| compound | system | theory | remark | transition-state energy relative to the separated reactants [eV] | ΔETS = ETS(with inhibitor) − ETS(without inhibitor), best site on each surface [eV] |
|---|---|---|---|---|---|
| a-SiO2 (4.1 OH/nm²) | reaction Ru(acac)2(CO)2 → Ru(acac)2(CO)* + CO (Ru(acac)2(CO)2 = bis(acetylacetonato)dicarbonylruthenium) at a full inhibitor layer of acetic acid (bound by AcOH + OH* → C2H3O2* + H2O; 3.4 per nm²), slab cell with a surface area of 1.45 nm² | r2SCAN+rVV10 | not checked against measurements; an unconfirmed saddle; one patch of a glass that a learned potential made; the slab has a lower form | 1.20 | 0.39 |